DFT results

Within r²SCAN, an O atom (bonded to 2 In, 1 Ga and 1 Zn at 1.90 to 2.35 Å) in amorphous phase of InGaZnO₄ (270 K/ps quench) (defect-free, quenched sample 5) (remark: such values missed their lab check; a learned potential made the glass) is found to have a C_Q(¹⁷O) of 1.95 MHz and an EFG tensor asymmetry of 0.23.